Simulation summary

Crystal; Space group; Theory; Remark; Result
monoclinic HfTi2PtS8; C2/m; r²SCAN; -; "direction-averaged hole mass mh (harmonic mean) 0.586 mₑ; shear modulus (VRH average) 29.93 GPa; VRH Young's modulus 74.72 GPa; VRH Poisson's ratio 0.248; speed of sound (longitudinal, polycrystalline) 4.274 km/s"
LiSnP; P3m1; r²SCAN; -; direction-averaged hole mass mh (harmonic mean) 0.441 mₑ
LiYTe2; I41/amd; TASK; -; direction-averaged hole mass mh (harmonic mean) 0.395 mₑ
rhombohedral SrGeF; R-3m; r²SCAN; -; direction-averaged hole mass mh (harmonic mean) 0.867 mₑ
trigonal MoZnInF6; P312; r2SCAN+rVV10; -; "direction-averaged hole mass mh (harmonic mean) 2.779 mₑ; largest atomic spin magnetic moment 1.987 Bohr magnetons"
rhombohedral Mg2HgZn2S5; R3m; r²SCAN; -; direction-averaged hole mass mh (harmonic mean) 0.534 mₑ
orthorhombic lutetium niobate (LuNbO4); Pban; GGA-PBEsol; doubtful; direction-averaged hole mass mh (harmonic mean) 1.787 mₑ
ZrSn2S6; R-3; rVV10; doubtful: the gap is so narrow that the bands may be inverted; direction-averaged hole mass mh (harmonic mean) 0.482 mₑ
rhombohedral RbScO2; R-3m; LAK; doubtful; direction-averaged hole mass mh (harmonic mean) 1.404 mₑ
monoclinic Ba2CN2Cl2; C2/m; r²SCAN; doubtful; direction-averaged hole mass mh (harmonic mean) 5.991 mₑ
Cd2Si2P3As; C2; GGA-PBEsol; -; "direction-averaged hole mass mh (harmonic mean) 0.223 mₑ; shear modulus (VRH average) 38.19 GPa; VRH Young's modulus 98.59 GPa; highest Gamma-point phonon wavenumber of the calculated cell 472.9 1/cm; VRH Poisson's ratio 0.291; speed of sound (longitudinal, polycrystalline) 5.473 km/s"
rhombohedral Na2PbHgCl6; R3; LDA; -; direction-averaged hole mass mh (harmonic mean) 1.408 mₑ